Simulation summary

Compound & Space group & Case & Functional & Remark & Surface energy γ [J/m^2] \\
\hline
L12 Mn$_{3}$Ge (111) surface & #221 & - & r²SCAN & - & 1.33 \\
Y$_{3}$Zn$_{4}$Si$_{4}$ (013) surface & #71 & - & r²SCAN & - & 0.94 \\
Nd4MgIr & F-43m & (100) surface & r²SCAN & - & 1.02 \\
InAsTe$_{3}$ (31$\bar{1}$) surface & #8 & - & r²SCAN & - & 0.15 \\
Cu$_{3}$AlSe$_{4}$ (111) surface & #121 & - & r²SCAN & - & 0.53 \\
zinc rhodate (ZnRh$_{2}$O$_{4}$) & #227 & (111) facet & r²SCAN & may be polar & 1.82 \\
tantalum monoarsenide (TaAs) & #109 & (103) facet & r²SCAN & - & 1.86 \\
Mn$_{2}$In$_{2}$Ge (001) surface & #164 & - & r²SCAN & - & 0.77 \\